First-principles data

GGA-PBEsol run on Sr2ZrTiO6 in P4/mcc (remark: doubtful) finished: harmonic mean of the directional hole effective masses = 2.208 mₑ
r2SCAN+D3(BJ) run on RbBSe3 in P21/c, ε_biax = -0.8% in the (100) plane finished: harmonic mean of the directional hole effective masses = 1.141 mₑ
vdW-DF run on 24R-carborundum, +3% (0001) biaxial strain, out-of-plane dimension fixed finished: harmonic mean of the directional hole effective masses = 0.533 mₑ; vs measured: unstrained SiC (phase not stated): hole mass 1 m_e (mean value)
GGA-PBEsol run on Sr2CaF6 in Immm, at 5 GPa (remark: doubtful) finished: harmonic mean of the directional hole effective masses = 2.150 mₑ
GGA-PBE run on yttrium orthoniobate (YNbO4) in P-4m2, at 4 GPa finished: harmonic mean of the directional hole effective masses = 1.402 mₑ
GGA-PBEsol run on SnSi3O8 in C2/m finished: harmonic mean of the directional hole effective masses = 1.337 mₑ
GGA-PBE run on MgCdZn2Te4 in Cm, +2.25% (001) biaxial strain, out-of-plane dimension fixed finished: harmonic mean of the directional hole effective masses = 0.213 mₑ, ⟨σ_∥⟩ (tension positive) = 1.779 GPa
GGA-PBE run on MgGeN2 in P21/c, +1% biaxial strain in the (010) plane (remark: doubtful) finished: harmonic mean of the directional hole effective masses = 0.880 mₑ
DFT-LDA run on Pb2SnGeF8 in P4mm finished: harmonic mean of the directional hole effective masses = 2.853 mₑ
TASK run on InGa2AlAs4 in Cm, [001] axis strained uniaxially by +1.5% finished: harmonic mean of the directional hole effective masses = 0.191 mₑ
WC run on ZnInGaTe4 in C2, +3% biaxial strain in the (001) plane finished: harmonic mean of the directional hole effective masses = 0.166 mₑ, E_strained − E_unstrained = 11.41 meV atom⁻¹, ⟨σ_∥⟩ (tension positive) = 1.957 GPa
GGA-PBEsol run on Rb2AgTaS4 in Fddd, with the lattice vectors of Cs2AgTaS4 finished: harmonic mean of the directional hole effective masses = 1.572 mₑ
GFN1-xTB (tight binding) run on GaB5N6 in P-62m, -1.6% biaxial strain in the (11-20) plane (remark: doubtful: it relaxed to a cell whose proportions differ from the given one's by over 8%) finished: harmonic mean of the directional hole effective masses = 1.245 mₑ, E_strained − E_unstrained = 4.742 meV atom⁻¹, ⟨σ_∥⟩ (tension positive) = -4.576 GPa
r2SCAN+D3(BJ) run on Al3As2Sb in I-4m2 finished: harmonic mean of the directional hole effective masses = 0.243 mₑ
LAK run on Pb5SeTe4 in R-3m, [11-20] axis strained uniaxially by -4.5% (remark: doubtful) finished: harmonic mean of the directional hole effective masses = 0.110 mₑ
GGA-PBE run on W2TeO9 in Cm (remark: doubtful) finished: harmonic mean of the directional hole effective masses = 1.797 mₑ
GGA-PBEsol run on YSc2In3N6 in Imm2 (remark: doubtful) finished: harmonic mean of the directional hole effective masses = 0.388 mₑ
GGA-PBEsol run on KYHf2O6 in Fm-3m (remark: doubtful) finished: harmonic mean of the directional hole effective masses = 1.260 mₑ
GGA-PBE run on KLaTi2O6 in P4/mmm, on the lattice of KLaHf2O6 (remark: doubtful) finished: harmonic mean of the directional hole effective masses = 1.614 mₑ
DFT-LDA run on InI, sheet, +1% uniaxial strain in its plane, at right angles to a shortest lattice vector, other dimensions held (remark: doubtful) finished: harmonic mean of the directional hole effective masses = 0.224 mₑ
GGA-PBEsol run on TaNbO5 in I4mm (remark: doubtful) finished: harmonic mean of the directional hole effective masses = 1.462 mₑ
DFT-LDA run on GaS in P63mc, +3.38% shear strain between [1-100] and [11-20] finished: harmonic mean of the directional hole effective masses = 0.346 mₑ
SCAN run on GaBN2 in P3m1 finished: harmonic mean of the directional hole effective masses = 0.664 mₑ
rSCAN run on Pb2SnZrO6 in P4/mmm (remark: doubtful) finished: harmonic mean of the directional hole effective masses = 1.645 mₑ
r2SCAN meta-GGA run on ZnCdGeSiO6 in R3, under uniaxial strain of +3% in the [0001] direction, other dimensions fixed (remark: doubtful) finished: harmonic mean of the directional hole effective masses = 2.414 mₑ
r2SCAN+D3(BJ) run on Hf2ZrTiO8 in C222 (remark: doubtful) finished: harmonic mean of the directional hole effective masses = 2.840 mₑ
revPBE+SOC run on Sr2MgWO6 in I4/m, -1% biaxial strain in the (001) plane (remark: doubtful) finished: harmonic mean of the directional hole effective masses = 2.134 mₑ
GGA-PBEsol run on Li2Sr2CTe in Pmn21, +0.8% uniaxial strain along [100] finished: harmonic mean of the directional hole effective masses = 0.455 mₑ, E_strained − E_unstrained = 0.229 meV atom⁻¹, tension-positive uniaxial stress = 0.514 GPa
PBE+D3(BJ) run on Mo4SSe7 in P3m1, ε_biax = +1% in the (0001) plane finished: harmonic mean of the directional hole effective masses = 0.971 mₑ, E_strained − E_unstrained = 2.441 meV atom⁻¹, ⟨σ_∥⟩ (tension positive) = 2.188 GPa
GGA-PBEsol run on Ca2ZrTiO6 in I4/m (remark: doubtful) finished: harmonic mean of the directional hole effective masses = 0.730 mₑ
GGA-PBEsol run on NaAuC2N2 in R-3, at 5 GPa (remark: doubtful) finished: harmonic mean of the directional hole effective masses = 0.081 mₑ
GGA-PBE run on SnSeS in P3m1 finished: harmonic mean of the directional hole effective masses = 0.845 mₑ